{"formula": "Nb2CP", "sg": "No. 194", "xc": "SevenNet-l3i5 (machine-learned potential)", "formation energy [eV/atom]": -0.80}
{"formula": "MgCd2Te3", "sg": "No. 119", "xc": "PBE+D3", "formation energy [eV/atom]": -0.55}
{"formula": "TaVC2", "sg": "No. 164", "xc": "DFT-PBEsol", "formation energy [eV/atom]": -0.25}
{"formula": "CsCl-type SiRu", "sg": "Pm-3m", "xc": "PET-OMat-S (machine-learned potential)", "formation energy [eV/atom]": -0.62, "observed": "SiRu (phase not stated): formation enthalpy = -67 kJ/mol, or -0.347 eV/atom (298 K)"}
{"formula": "RuCuAl2", "sg": "P4/mmm", "xc": "DFT-PBEsol", "formation energy [eV/atom]": -0.51}
{"formula": "Li2ZnGe", "sg": "No. 216", "xc": "BLYP", "formation energy [eV/atom]": -0.34}
{"formula": "IrAu", "sg": "No. 187", "xc": "BLYP", "remark": "doubtful: it includes the strain energy of another functional's geometry", "formation energy [eV/atom]": 0.53}
{"formula": "AlB2-type lutetium diboride", "xc": "DFT-r2SCAN", "formation energy [eV/atom]": -0.78}
{"formula": "In2Sn", "sg": "No. 225", "xc": "DFT-PBE", "formation energy [eV/atom]": 0.05}
{"formula": "BeHgS2", "sg": "No. 115", "xc": "PET-OMAD-S (machine-learned potential)", "formation energy [eV/atom]": -0.58}
{"formula": "MgCdSe2", "sg": "No. 166", "xc": "DFT (LDA)", "formation energy [eV/atom]": -0.85}
{"formula": "thallium antimony telluride", "sg": "No. 166", "xc": "DFT (LDA)", "formation energy [eV/atom]": -0.19}
{"formula": "SnP3", "sg": "R-3m", "xc": "DFT-PBEsol", "formation energy [eV/atom]": -0.06}
{"formula": "ZnCSe3", "sg": "No. 167", "xc": "PBE+D4", "remark": "doubtful: it includes the strain energy of another functional's geometry", "formation energy [eV/atom]": 0.27}
{"formula": "tetragonal platinum monosulfide", "xc": "DFT (LDA)", "formation energy [eV/atom]": -0.53, "observed": "formation enthalpy = -20.18 kcal/mol (298 K)"}
{"formula": "ScAlN2", "sg": "No. 129", "xc": "MACE-MPA-0 (machine-learned potential)", "formation energy [eV/atom]": -1.49}
{"formula": "Si5Sn", "sg": "R32", "xc": "DFT-PBEsol", "formation energy [eV/atom]": 0.36}
{"formula": "TaWRuC", "sg": "No. 187", "xc": "DFT-PBEsol", "formation energy [eV/atom]": -0.22}
{"formula": "K3Ba", "sg": "No. 225", "xc": "r²SCAN+D4", "remark": "doubtful: it includes the strain energy of another functional's geometry", "formation energy [eV/atom]": 0.15}
{"formula": "In2BP2As", "sg": "No. 119", "xc": "vdW-DF-C09", "formation energy [eV/atom]": 0.10}
{"formula": "CdZn2S3", "sg": "No. 156", "xc": "PET-OMAD-S (machine-learned potential)", "formation energy [eV/atom]": -0.74}
{"formula": "Nb4Fe4Sb3As", "sg": "No. 215", "xc": "revTPSS", "formation energy [eV/atom]": -0.35}
{"formula": "rocksalt sodium fluoride", "sg": "No. 225", "xc": "DFT-PBEsol", "formation energy [eV/atom]": -2.70, "observed": "formation enthalpy = -576.5 kJ/mol (rocksalt, 298 K)"}
{"formula": "PtCuAl4", "sg": "No. 97", "xc": "RPBE", "remark": "doubtful: it includes the strain energy of another functional's geometry", "formation energy [eV/atom]": -0.43}